[HSE06] carbon dangling bond with three silicon back bonds near the interface between SiO2 and the polar surfaces of 4H-SiC, 0.8 Å into the 4H-SiC from interface 2, the C face, (000-1), of 4H-SiC against SiO2, total charge +1, reaction: among the atoms of C-H + H on an anion, a step that breaks C-H and C-H and forms H-H (remark: one path at one site in one model; a more direct path may be much lower; a higher saddle may be missing; this method missed its lab check): forward activation energy = 2.98 eV, energy of the transition state relative to the final state = 0.95 eV
[HISS] a-Al2O3/a-InGaZn4O7 interface with a nearby oxygen vacancy, 6.4 Å into the amorphous InGaZn4O7 from interface 1, total charge +1, reaction: H in the O vacancy → the vacancy + H on a nearby anion (remark: one path at one site in one model; not checked against measurements): forward activation energy = 1.10 eV
[HSE06] (001) silicon with a Si4O5N2 overlayer, Si dangling bond (backed by three Si, a model of the Pb1 centre) near the interface, 1.0 Å into the Si from interface 2, total charge 0, reaction: Si• + H2 → Si-H + H (remark: one path at one site in one model; the released atom ends up bonded, not free; this method missed its lab check): forward activation energy = 0.95 eV, energy of the transition state relative to the final state = 0.53 eV, energy of reaction (final minus initial state) = 0.42 eV
[r2SCAN] a-Al2O3/a-InGa3Zn2O8 interface with a nearby oxygen vacancy, 2.3 Å into the amorphous InGa3Zn2O8 from interface 2, total charge +2, reaction: H in the O vacancy + H on a nearby anion → the vacancy + H2 (remark: one path at one site in one model; the H2 is bound to the site; more than one step, with one saddle converged; the reactants have a lower arrangement; not checked against measurements): forward activation energy = 1.47 eV
[r2SCAN+rVV10] a regular Hf-O bond near the interface of amorphous HfO2 on amorphous InGaZnO4, 1.5 Å into the amorphous HfO2 from interface 2, total charge 0, reaction: Hf-O + H2 → Hf-H + H-O (remark: one path at one site in one model; more than one step, with one saddle converged; not checked against measurements): forward activation energy = 0.82 eV, energy of the transition state relative to the final state = 0.42 eV
[HISS] regular O atom near the interface of amorphous Al2O3 on bixbyite In2O3(001), 1.2 Å into the amorphous Al2O3 from interface 1, total charge +1, reaction: O-H → H on another O, sought towards the channel's middle (remark: one path at one site in one model; not checked against measurements): forward activation energy = 1.30 eV
[r2SCAN] near-interfacial regular Si-O bond in model 2 of the amorphous SiO2/InGaZnO4 stack, both layers being amorphous, 2.1 Å into the amorphous SiO2 from interface 1, total charge 0, reaction: Si-O + a free H atom → Si• + H-O (remark: one path at one site in one model; an end point may not be fully relaxed; a higher saddle may be missing; more than one step, with one saddle converged; not checked against measurements): forward activation energy = 0.81 eV
[r2SCAN+rVV10] SiO2 on Si0.75Ge0.25(001) strained to Si, Si dangling bond (backed by two Si and one Ge, a centre of the Pb family) near the interface, 0.9 Å into the Si0.75Ge0.25 from interface 1, total charge 0, reaction: Si-H + H2O → Si-OH + H2 (remark: one path at one site in one model; an end point may not be fully relaxed; the reactants have a lower arrangement; not checked against measurements): forward activation energy = 1.39 eV, energy of reaction (final minus initial state) = -0.41 eV
[LC-ωPBE] (110) silicon with a SiO2 overlayer, Si dangling bond (backed by three Si, a centre of the Pb family) near the interface, 0.9 Å into the Si from interface 1, total charge 0, reaction: Si• + H2 → Si-H + H (remark: one path at one site in one model; the released atom ends up bonded, not free; the same calculation in HSE06 missed its lab check): forward activation energy = 0.87 eV, energy of the transition state relative to the final state = 0.83 eV, energy of reaction (final minus initial state) = 0.04 eV
[LC-ωPBE] an N dangling bond (backed by two Al and one Ga) near the interface of SiO2 on the polar faces of Al0.25Ga0.75N, 0.8 Å into the Al0.25Ga0.75N from interface 2, the N face, (000-1), of Al0.25Ga0.75N against SiO2, total charge 0, reaction: N• + H2 → N-H + H (remark: one path at one site in one model; not checked against measurements): forward activation energy = 0.15 eV, energy of the transition state relative to the final state = 0.81 eV, energy of reaction (final minus initial state) = -0.66 eV
[HSE06] trivalent Ge center back-bonded to two Ge atoms and one O atom near the Ge(001)/Al2O3 interface, 0.3 Å into the Ge from interface 2, the lower (001) face of Ge against Al2O3, total charge 0, reaction: Ge• + H2 → Ge-H + H (remark: one path at one site in one model; the released atom ends up bonded, not free; an end point may not be fully relaxed; more than one step, with one saddle converged; the path dips below its start; not checked against measurements): forward activation energy = 0.94 eV
[r2SCAN+rVV10] a Si dangling bond (backed by three N) near the interface of Si3N4 on the polar faces of GaN, 1.0 Å into the amorphous Si3N4 from interface 2, the N face, (000-1), of GaN against Si3N4, total charge 0, reaction: Si• + H2 → Si-H + H (remark: one path at one site in one model; not checked against measurements): forward activation energy = 0.56 eV